Simulation summary

When Sn diffusing by the vacancy mechanism in tantalum boride TaB2 (P6/mmm, no. 191) (substituting for Ta, as a complex with a vacant Ta site) is calculated with RPBE on r2SCAN geometries (remark: not checked against measurements), the E_b(solute–vacancy), with E_b > 0 for attraction is 0.29 eV.
When K diffusing by the vacancy mechanism in tantalum aluminum carbide Ta2AlC (P63/mmc, no. 194) (substituting for Al, as a complex with a vacant Al site) is calculated with PBEsol on r2SCAN geometries (remark: not checked against measurements), the E_b(solute–vacancy), with E_b > 0 for attraction is 0.50 eV.
When Os diffusing by the vacancy mechanism in nickel silicide Ni3Si (Pm-3m, no. 221) (substituting for Ni, as a complex with a vacant Ni site) is calculated with DFT-r2SCAN (remark: not checked against measurements), the E_b(solute–vacancy), with E_b > 0 for attraction is 0.21 eV.
We ran PBEsol on r2SCAN geometries on Zn diffusing by the vacancy mechanism in hafnium carbide HfC (Fm-3m, no. 225) (substituting for C, as a complex with a vacant C site) (remark: not checked against measurements) and found that its E_b(solute–vacancy), with E_b > 0 for attraction is 0.11 eV.
When Re diffusing by the vacancy mechanism in niobium silicide NbSi2 (P6222, no. 180) (substituting for Nb, as a complex with a vacant Nb site) is calculated with RPBE on r2SCAN geometries (remark: not checked against measurements), the E_b(solute–vacancy), with E_b > 0 for attraction is 0.34 eV.
We ran RPBE on r2SCAN geometries on Y diffusing by the vacancy mechanism in titanium silicide TiSi2 (Fddd, no. 70) (on the Ti sublattice, in a pair with one Ti vacancy, cell setting with a < b < c) (remark: not checked against measurements) and found that its E_b(solute–vacancy), with E_b > 0 for attraction is 0.20 eV.
We ran RPBE on r2SCAN geometries on Au diffusing by the vacancy mechanism in intermetallic Ni2Al3 (P-3m1, no. 164) (substituting for Al, as a complex with a vacant Al site) (remark: not checked against measurements; the host rearranges differently round the pair and the lone vacancy; in the lowest pair an atom of Ni has filled the Al vacancy and left its own site empty) and found that its E_b(solute–vacancy), with E_b > 0 for attraction is 0.22 eV.
When Pt diffusing by the vacancy mechanism in molybdenum phosphide MoP (P-6m2, no. 187) (substituting for Mo, as a complex with a vacant Mo site) is calculated with DFT-r2SCAN (remark: not checked against measurements; a structure wasn't relaxed in its final electronic state), the E_b(solute–vacancy), with E_b > 0 for attraction is 0.29 eV.
When Re diffusing by the vacancy mechanism in iridium oxide IrO2 (P42/mnm, no. 136) (substituting for Ir, as a complex with a vacant Ir site) is calculated with DFT-r2SCAN (remark: not checked against measurements), the E_b(solute–vacancy), with E_b > 0 for attraction is 1.61 eV.
We ran RPBE on r2SCAN geometries on Cr diffusing by the vacancy mechanism in Ti3SiC2 (P63/mmc, no. 194) (substituting for Si, as a complex with a vacant Si site) (remark: not checked against measurements) and found that its E_b(solute–vacancy), with E_b > 0 for attraction is -0.01 eV.
When Hf migration by the vacancy mechanism in WC (P-6m2) (on W's site, paired with a vacancy of W) is calculated with PBEsol on r2SCAN geometries (remark: not checked against measurements; may not be converged with the cell's size), the E_b(solute–vacancy), with E_b > 0 for attraction is 0.56 eV.
When Nb diffusing by the vacancy mechanism in zirconium boride ZrB2 (P6/mmm, no. 191) (substituting for Zr, as a complex with a vacant Zr site) is calculated with DFT-r2SCAN (remark: not checked against measurements; may not be converged with the cell's size), the E_b(solute–vacancy), with E_b > 0 for attraction is 0.34 eV.
When Rh diffusing by the vacancy mechanism in intermetallic TiAl3 (I4/mmm, no. 139) (initial configuration Rh on Al site plus V(Al), ground-state pair has Rh shifted to the Ti site) is calculated with optB86b-vdW on r2SCAN geometries (remark: not checked against measurements; the host rearranges differently round the pair and the lone vacancy), the E_b(solute–vacancy), with E_b > 0 for attraction is 0.59 eV.
We ran DFT-r2SCAN on Sc migration by the vacancy mechanism in IrAl (Pm-3m) (on Ir's site, paired with a vacancy of Ir) (remark: not checked against measurements; the ideal crystal is unstable in this method; may not be converged with the cell's size) and found that its E_b(solute–vacancy), with E_b > 0 for attraction is 0.34 eV.
We ran PBEsol on r2SCAN geometries on Sn diffusing by the vacancy mechanism in ruthenium silicide RuSi (Pm-3m, no. 221) (substituting for Si, as a complex with a vacant Si site) (remark: not checked against measurements) and found that its E_b(solute–vacancy), with E_b > 0 for attraction is 0.35 eV.
We ran optB86b-vdW on r2SCAN geometries on Os diffusing by the vacancy mechanism in intermetallic NiAl (Pm-3m, no. 221) (initial configuration Os on Al site plus V(Al), ground-state pair has Os shifted to the Ni site) (remark: not checked against measurements; a lower, disordered structure isn't counted) and found that its E_b(solute–vacancy), with E_b > 0 for attraction is 0.31 eV.